Formula & Symmetry & System & Theory & Remark & Result \\
\hline
Ge2As2Te5 & P-3m1 & - & r2SCAN+SOC & The undoped crystal's own electrons and holes change the coefficient by 10 μV/K or more up to 10¹⁸ per cm³ at 300 K, up to 10¹⁹ at 600 K and up to 10²⁰ at 900 K, and the second set's often at heavier doping and lower temperature too. Those values hang on the gap, and on giving electrons and holes the same relaxation time. r2SCAN usually makes a gap too narrow. HSE06 gives these bands a gap of 0.37 eV & undoped carriers of each sign (300 K) 3e+17 per cm³; undoped carriers of each sign (600 K) 9.2e+18 per cm³; undoped carriers of each sign (900 K) 4.4e+19 per cm³ \\
Sr2O(CN2) & R-3m & - & r2SCAN & - & highest phonon frequency 2219 cm-1; highest longitudinal phonon frequency at gamma 2219 cm-1; mean phonon frequency 419 cm-1; Debye temperature of the mean phonon frequency 804 K; widest phonon gap 720 cm-1; zero point energy 77.9 meV/atom \\
tetragonal SrC2 & I4/mmm & - & HSE06 & - & electronic permittivity 3.27; refractive index 1.81; birefringence 0.163; reflectance below the gap 0.083; electronic polarisability 5.89 Å³ per formula unit \\
MnSiN2 & Pna21 & at 600 kelvin & r2SCAN & - & frequency below which heat is carried (50%) 75 cm-1; frequency below which heat is carried (90%) 148 cm-1 \\
Al2Se3 & P3m1 & at 600 kelvin & r2SCAN+rVV10 & - & frequency below which heat is carried (50%) 71 cm-1; frequency below which heat is carried (90%) 123 cm-1 \\
BaBe2(BO3)2 & Fddd & - & r2SCAN & - & highest polar longitudinal frequency 1459 cm-1 \\
Na2Te4O9 & P-1 & - & r2SCAN & - & electronic permittivity 3.86; ionic permittivity 13.8; refractive index 1.96; birefringence 0.304; reflectance below the gap 0.106; electronic polarisability 27.3 Å³ per formula unit \\
AgAl5Te8 & P-42m & electrons & r2SCAN+SOC & - & Seebeck coefficient at 900 K (doping 1e+18 per cm³) -684 μV/K; Seebeck coefficient at 900 K (doping 1e+19 per cm³) -492 μV/K; Seebeck coefficient at 900 K (doping 1e+20 per cm³) -299 μV/K; Seebeck coefficient at 900 K (doping 1e+21 per cm³) -130 μV/K \\